First-principles data

Task: estimate the r²SCAN+SOC result for Zr3Ta2AlC2 [P3m1, no. 156].
Answer: density of states N(E) averaged over approximately EF ± 0.2 eV 0.589 states/eV per atom

Q: What does TM give for CrIr [P-6m2, no. 187]?
A: The density of states N(E) averaged over approximately EF ± 0.2 eV is 0.885 states/eV per atom and the mean carrier speed at the Fermi energy is 4.080 10⁵ m/s.

Q: What does HSE06 hybrid DFT give for a (110) film of MoNi2Zn (about 7 Å thick, with W for the outermost Mo)?
A: The density of states N(E) averaged over approximately EF ± 0.2 eV is 0.417 states/eV per atom.

Q: What does r²SCAN+D3(BJ) give for a sheet of VTeSe4 [P-1, no. 2] (2 layers)?
A: The density of states N(E) averaged over approximately EF ± 0.2 eV is 0.338 states/eV per atom.

Q: What does HSE06 hybrid DFT give for Zr2PdAl2(100) surface [P4/mbm, no. 127] (16.2 Å film)?
A: The density of states N(E) averaged over approximately EF ± 0.2 eV is 0.262 states/eV per atom.

Task: estimate the DFT (PBEsol) result for La2Pd6In(10-11) surface [P-3m1, no. 164] (3.9 Å film).
Answer: density of states N(E) averaged over approximately EF ± 0.2 eV 0.539 states/eV per atom

Q: What does HSE06 hybrid DFT give for a (10-10) film of Y3PdAl3Si2 (about 12 Å thick (on the ordered crystal's own axes), with Lu for the outermost Y)?
A: The density of states N(E) averaged over approximately EF ± 0.2 eV is 0.203 states/eV per atom.

Q: What does MGGAC give for Fe2AlSi(110) surface [P4/mmm, no. 123] (11.8 Å film)?
A: The density of states N(E) averaged over approximately EF ± 0.2 eV is 0.335 states/eV per atom, the electron spin polarization in an energy window around EF is -22.95 % and the maximum local spin moment is 2.458 μB.